r2SCAN meta-GGA predicts that As<sub>2</sub>MnRu [Pmn2<sub>1</sub>] has a mean atomic volume of 15.7 Å^3/atom.

r2SCAN+U predicts that Ga<sub>4</sub>O<sub>9</sub>V<sub>2</sub> [P-3c1] has a mean atomic volume of 9.9 Å^3/atom.

r2SCAN+rVV10 gives In<sub>5</sub>LiTe<sub>8</sub> [P-42m] a total magnetic moment per atom of 0.00 Bohr magnetons per atom.

r2SCAN meta-GGA gives Co3 Er1 Fe2 [P6/mmm, no. 191] (remark: 4f moments left out) a total magnetic moment per atom of 1.61 Bohr magnetons per atom.

r2SCAN meta-GGA gives a (100)-oriented AgGaMgSe<sub>3</sub> surface [P2<sub>1</sub>] a specific surface energy of 0.37 J/m².

r2SCAN meta-GGA gives Ge<sub>3</sub>LiP<sub>3</sub> [Pbam] an enthalpy of formation of -0.22 eV atom⁻¹.

HISS predicts that Li2CaSiO4 [I-42m] has a computed electronic band gap at the HISS level of 8.29 eV and a computed excess of the smallest direct bandgap over the fundamental bandgap at the HISS level of 0.50 eV.

r2SCAN+rVV10 predicts that SrTe<sub>3</sub>Zr [Pnma] has a mean atomic volume of 31.9 Å^3/atom.

r2SCAN meta-GGA gives Pd<sub>13</sub>Sn<sub>2</sub> [P-1] a computed band gap of 0.00 eV.

r2SCAN, against HSE06's band edges gives a strontium substitutional on barium in barium pentatitanate [P2<sub>1</sub>/c] a donor ionization energy of 3.21 eV and an ionisation energy of the defect's deepest level with respect to the closer band edge of 1.07 eV.

r2SCAN, intrinsic part, bands filled at 300 K gives Ag<sub>2</sub>CdGeTe<sub>4</sub> [I-4] a r2SCAN SHC of 1 ħ/e S/cm and a r2SCAN spin Hall conductivity with spin polarization parallel to the spin current of 1 ħ/e S/cm.

r2SCAN meta-GGA predicts that a (601)-oriented Ni<sub>6</sub>TiZn<sub>5</sub> surface [Cmmm] (without spin polarization) has a specific surface energy of 1.66 J/m².